crystal  case  theory  remark  electronic energy of the quartet relative to the doublet [eV]
gaseous Mo(CO)2(NH3)⁻  doublet, anion of: amminedicarbonylmolybdenum  PBE0-D3(BJ)//ωB97X-D3(BJ)  -  0.17
gaseous Ru(EtCp)Et⁻  doublet, anion of: ethyl(ethylcyclopentadienyl)ruthenium  B2GP-PLYP-D3(BJ)//ωB97X-D3(BJ)  -  0.85
gaseous IrF(CO)⁺  doublet, cation of: carbonylfluoroiridium  PBE0-D3(BJ)//ωB97X-D3(BJ)  -  0.21
gaseous MoCpMe(CO)⁺  doublet, cation of: carbonyl(cyclopentadienyl)(methyl)molybdenum  PBE0-D3(BJ)//ωB97X-D3(BJ)  -  0.47
gaseous Mo(CO)3(PH3)⁺  doublet, cation of: tricarbonyl(phosphine)molybdenum  ωB97M-V//ωB97X-D3(BJ)  -  0.23
gaseous RuCl2(CO)2⁺  doublet, cation of: dicarbonyldichlororuthenium  B2GP-PLYP-D3(BJ)//ωB97X-D3(BJ)  a ground state's spin is unsure  0.17
gaseous Ru(PhEt)⁺  doublet, cation of: (ethylbenzene)ruthenium  ωB97M-V//ωB97X-D3(BJ)  -  0.38
gaseous RuOCl2⁻  doublet, anion of: dichlorooxoruthenium  r2SCAN-D4//ωB97X-D3(BJ)  -  0.08
gaseous PtO(OH)  name: hydroxooxoplatinum  r2SCAN-D4//ωB97X-D3(BJ)  -  0.65
gaseous LaCp⁻  doublet, anion of: (cyclopentadienyl)lanthanum  PBE0-D3(BJ)//ωB97X-D3(BJ)  -  0.35
gaseous Ru(dmae)2⁺  doublet, cation of: bis(2-dimethylaminoethoxo)ruthenium  r2SCAN-D4//ωB97X-D3(BJ)  a ground state's spin is unsure  -0.01
gaseous NiCpF⁺  doublet, cation of: (cyclopentadienyl)fluoronickel  ωB97M-V//ωB97X-D3(BJ)  spin-contaminated  0.56